{"formula": "amorphous In-Zn oxide (In:Zn = 1:5)", "case": "O atom (bonded to 2 In and 2 Zn; 2.90 Å from the defect) at an O vacancy holding one H (charge +1; as H on metal; the missing O was bonded to 4 Zn; nearest metals Zn at 1.9 Å, Zn at 1.9 Å, Zn at 2.1 Å, Zn at 2.6 Å and Zn at 3.2 Å)", "xc": "r²SCAN", "remark": "such values missed their lab check; a learned potential made the glass", "quadrupole coupling C_Q of ¹⁷O [MHz]": -2.35, "field-gradient asymmetry η": 0.63}
{"formula": "amorphous Ga-Zn mixed oxide with a molar Ga-to-Zn ratio of 1:2", "case": "O atom (bonded to 1 Ga and 3 Zn; 2.89 Å from the defect) at an O vacancy (charge +2; the missing O was bonded to 1 Ga and 3 Zn; nearest metals Zn at 2.3 Å, Zn at 2.8 Å, Zn at 3.3 Å, Zn at 3.3 Å and Zn at 3.6 Å)", "xc": "r²SCAN", "remark": "such values missed their lab check; a learned potential made the glass; includes a lasting rearrangement of the glass", "quadrupole coupling C_Q of ¹⁷O [MHz]": 2.54, "field-gradient asymmetry η": 0.87}
{"formula": "amorphous In-Ga mixed oxide with a molar In-to-Ga ratio of 1:2", "case": "O atom (bonded to 3 Ga; 2.36 Å from the defect) at an O vacancy (charge 0; the missing O was bonded to 3 Ga; nearest metals Ga at 1.5 Å, Ga at 1.5 Å, Ga at 2.4 Å, Ga at 3.0 Å and Ga at 3.0 Å)", "xc": "LAK on r2SCAN geometries", "remark": "such values missed their lab check; a learned potential made the glass", "quadrupole coupling C_Q of ¹⁷O [MHz]": 6.00}
{"formula": "amorphous In-Zn mixed oxide with a molar In-to-Zn ratio of 2:1", "case": "O atom (bonded to 3 In and 1 Zn at 2.04 to 2.17 Å) (the higher in coupling of 2 such), pristine structure from quench run 5", "xc": "LAK on r2SCAN geometries", "remark": "such values missed their lab check; a learned potential made the glass", "quadrupole coupling C_Q of ¹⁷O [MHz]": 3.31}